DFT results

DFT-HSE06 predicts that a vacancy–H defect pair (V(N)–Hᵢ) in hexagonal BN (at the measured lattice, charge -1, spin 1/2, about Cs symmetry, nucleus: B with 2 N at 1.48 to 1.58 Å and 1 B at 1.86 Å, with the most spin, mean of 2 alike) (remark: in a test radical the isotropic part was over 25% off the all-electron value) has a smallest-magnitude ¹¹B A-tensor principal component of -3.78 MHz, an intermediate-magnitude principal value of the ¹¹B hyperfine tensor of -6.27 MHz, a principal ¹¹B hyperfine coupling constant with the largest absolute value of 55.2 MHz and a core-polarization contribution to the ¹¹B isotropic hyperfine coupling constant of -27.5 MHz.
DFT-HSE06 predicts that a B–N defect pair (BSi–NSi) in Si-I (charge -1, spin 1/2, about C3v symmetry, nucleus: B with 3 Si at 2.01 Å, part of the defect and with the most spin) (remark: sensitive to the k-mesh; in a test radical the isotropic part was over 25% off the all-electron value) has a smallest-magnitude ¹¹B A-tensor principal component of 17.1 MHz, an intermediate-magnitude principal value of the ¹¹B hyperfine tensor of 17.1 MHz, a principal ¹¹B hyperfine coupling constant with the largest absolute value of 79.9 MHz and a core-polarization contribution to the ¹¹B isotropic hyperfine coupling constant of -28.7 MHz.